Computed values

DFT-r2SCAN run on platinum digermanide (space group Pnnm), dilute Mg solute finished: E_sol(Mg_Ge) = 0.15 eV, solution energy of Mg on the Ge site at saturation = 1.21 eV, volume change per Mg atom substituting for Ge = 5.0 Å³, Eb(Mg_Ge–vacancy) = 0.96 eV